Calculated properties

Boltzmann equation in r2SCAN+U gives CoMgSiO₄ (space group Pnma) a relative contribution of phonon coherences to the lattice thermal conductivity at 300 K (BTE, r2SCAN+U) of 7.04 % and a mean fractional linewidth ⟨Γ/ω⟩ at T = 300 K from the r2SCAN+U phonon Boltzmann equation of 1.63 %.

Boltzmann equation in r2SCAN+U gives Mn₃Ba₄O₁₀ (space group Cmce) a relative contribution of phonon coherences to the lattice thermal conductivity at 300 K (BTE, r2SCAN+U) of 13.44 % and a mean fractional linewidth ⟨Γ/ω⟩ at T = 300 K from the r2SCAN+U phonon Boltzmann equation of 1.85 %.

Boltzmann equation in r2SCAN+U gives Cr₂GeSeO₈ (space group Cmmm) a relative contribution of phonon coherences to the lattice thermal conductivity at 300 K (BTE, r2SCAN+U) of 1.00 % and a mean fractional linewidth ⟨Γ/ω⟩ at T = 300 K from the r2SCAN+U phonon Boltzmann equation of 0.80 %.

Boltzmann equation in r2SCAN+U+rVV10 gives RhBr₃ (space group Pnma) a relative contribution of phonon coherences to the lattice thermal conductivity at 300 K (BTE, r2SCAN+U) of 1.75 %, a lowest directional κL at 300 K (r2SCAN+U, phonon BTE) of 0.56 W/mK, a ratio of maximum to minimum directional lattice thermal conductivity at 300 K from the Boltzmann transport equation with r2SCAN+U of 25.88, a mean fractional linewidth ⟨Γ/ω⟩ at T = 300 K from the r2SCAN+U phonon Boltzmann equation of 1.10 % and an average lattice thermal conductivity at 300 K (dispersion-corrected r2SCAN+U) of 5.19 W/mK.